First-principles data

| compound | symmetry | system | functional | remark | result |
|---|---|---|---|---|---|
| trigonal IrLaO₆Sb | P312 | on the lattice of LaTaSbO6 | TM | - | density of states within about 0.2 eV of the Fermi level 0.496 states/eV per atom; spin polarisation near the Fermi level -90.69 %; largest spin moment on one atom 0.639 μB |
| tetragonal Fe₂InTi | P4/mmm | - | DFT (r2SCAN) | doubtful: it relaxed to a cell whose proportions differ from the given one's by over 8% | density of states within about 0.2 eV of the Fermi level 0.811 states/eV per atom; mean Fermi velocity 3.024 10⁵ m/s; spin polarisation near the Fermi level -26.01 %; shear modulus (Hill average) 25.65 GPa; Young's modulus (Hill average) 71.20 GPa; elastic constant C11 134.0 GPa |
| rhombohedral Al₂In₃N₄Sb | R3m | at 3 GPa | DFT (r2SCAN) | - | density of states within about 0.2 eV of the Fermi level 0.120 states/eV per atom |
| tetragonal Au₄Ni₃ | I4/mmm | - | OFR2 | - | density of states within about 0.2 eV of the Fermi level 0.856 states/eV per atom; spin polarisation near the Fermi level -36.58 %; largest spin moment on one atom 0.555 μB |